DFT results

## TaNb2Mo3 (No. 123)
r²SCAN results
real relative permittivity (n² − k²) at 633 nm: -3.4
absorptive part ε2 of the complex permittivity for 633 nm light: 18

## tetragonal Rh2MnSb
r²SCAN results
real relative permittivity (n² − k²) at 633 nm: 4.6
absorptive part ε2 of the complex permittivity for 633 nm light: 16

## Sc6Ni2Au (No. 71)
r²SCAN results
real relative permittivity (n² − k²) at 633 nm: -3.5
absorptive part ε2 of the complex permittivity for 633 nm light: 17

## Ca2Ir2Si2C (No. 12)
r²SCAN results
real relative permittivity (n² − k²) at 633 nm: 2.6
absorptive part ε2 of the complex permittivity for 633 nm light: 13

## W3Mo (No. 166)
r²SCAN results
real relative permittivity (n² − k²) at 633 nm: 6.7
absorptive part ε2 of the complex permittivity for 633 nm light: 28

## Ag2ZnGaS4 (No. 82)
r²SCAN results
real relative permittivity (n² − k²) at 633 nm: 3.3
absorptive part ε2 of the complex permittivity for 633 nm light: 0.88

## Sc3Ag4Si4 (No. 71)
r²SCAN results
real relative permittivity (n² − k²) at 633 nm: 1.8
absorptive part ε2 of the complex permittivity for 633 nm light: 17

## Fe5ZnAl2 (No. 139)
r²SCAN results
real relative permittivity (n² − k²) at 633 nm: -4.3
absorptive part ε2 of the complex permittivity for 633 nm light: 14

## TiNiRuIr (No. 47)
r²SCAN results
real relative permittivity (n² − k²) at 633 nm: 9.7
absorptive part ε2 of the complex permittivity for 633 nm light: 43

## Sr2Pd4Sn3Si (No. 115)
r²SCAN results
real relative permittivity (n² − k²) at 633 nm: -11
absorptive part ε2 of the complex permittivity for 633 nm light: 9.0

## Sr3Ru2Sn7 (Cmmm)
r²SCAN results
real relative permittivity (n² − k²) at 633 nm: -1.9
absorptive part ε2 of the complex permittivity for 633 nm light: 12

## TaRhSi (No. 62)
r²SCAN results
real relative permittivity (n² − k²) at 633 nm: 7.8
absorptive part ε2 of the complex permittivity for 633 nm light: 28

## Sc6Zn5In (No. 71)
r²SCAN results
real relative permittivity (n² − k²) at 633 nm: 0.50
absorptive part ε2 of the complex permittivity for 633 nm light: 19

## Sc4Pd2CuZn (R-3m)
r²SCAN results
real relative permittivity (n² − k²) at 633 nm: -3.8
absorptive part ε2 of the complex permittivity for 633 nm light: 6.1

## La3Ni4Ga7 (C2/m)
r²SCAN results
real relative permittivity (n² − k²) at 633 nm: -6.3
absorptive part ε2 of the complex permittivity for 633 nm light: 22

## TiVPd (P4/nmm)
r²SCAN results
real relative permittivity (n² − k²) at 633 nm: 3.6
absorptive part ε2 of the complex permittivity for 633 nm light: 26

## Ca2CuSi3 (Fmmm)
r²SCAN results
real relative permittivity (n² − k²) at 633 nm: 14
absorptive part ε2 of the complex permittivity for 633 nm light: 14

## NiAl5 (No. 140)
r²SCAN results
real relative permittivity (n² − k²) at 633 nm: -3.7
absorptive part ε2 of the complex permittivity for 633 nm light: 39

## La2YAu (Imm2)
r²SCAN results
real relative permittivity (n² − k²) at 633 nm: -5.9
absorptive part ε2 of the complex permittivity for 633 nm light: 20

## Cu4Zn3Ga (No. 123)
r²SCAN results
real relative permittivity (n² − k²) at 633 nm: -2.7
absorptive part ε2 of the complex permittivity for 633 nm light: 7.6

## Sr2RhAs (P21/m)
r²SCAN+rVV10 results
real relative permittivity (n² − k²) at 633 nm: 4.0
absorptive part ε2 of the complex permittivity for 633 nm light: 13

## Pt2AuAl (No. 123)
r²SCAN results
real relative permittivity (n² − k²) at 633 nm: -9.8
absorptive part ε2 of the complex permittivity for 633 nm light: 17

## Nb3VMn4 (No. 123)
r²SCAN results
real relative permittivity (n² − k²) at 633 nm: 6.0
absorptive part ε2 of the complex permittivity for 633 nm light: 32

## MgRh3Zn2 (No. 123)
r²SCAN results
real relative permittivity (n² − k²) at 633 nm: -2.1
absorptive part ε2 of the complex permittivity for 633 nm light: 10

## Y3PdIn3Ge2 (No. 189)
r²SCAN results
real relative permittivity (n² − k²) at 633 nm: 6.3
absorptive part ε2 of the complex permittivity for 633 nm light: 22

## Zn3In5 (No. 65)
r²SCAN results
real relative permittivity (n² − k²) at 633 nm: -44
absorptive part ε2 of the complex permittivity for 633 nm light: 16

## Sc4SnTe4 (No. 12)
r²SCAN+rVV10 results
real relative permittivity (n² − k²) at 633 nm: 7.0
absorptive part ε2 of the complex permittivity for 633 nm light: 12

## TbCuPb (No. 186)
r²SCAN results
real relative permittivity (n² − k²) at 633 nm: 9.3
absorptive part ε2 of the complex permittivity for 633 nm light: 37

## Ag5Au2Zn (No. 55)
r²SCAN results
real relative permittivity (n² − k²) at 633 nm: -17
absorptive part ε2 of the complex permittivity for 633 nm light: 3.1

## RuIr3 (I4/mmm)
r²SCAN results
real relative permittivity (n² − k²) at 633 nm: -24
absorptive part ε2 of the complex permittivity for 633 nm light: 41

## Sn3TeSe2 (No. 71)
r²SCAN+rVV10 results
real relative permittivity (n² − k²) at 633 nm: 6.3
absorptive part ε2 of the complex permittivity for 633 nm light: 47

## BaGaF6 (R-3m)
r²SCAN results
real relative permittivity (n² − k²) at 633 nm: 1.2
absorptive part ε2 of the complex permittivity for 633 nm light: 0.04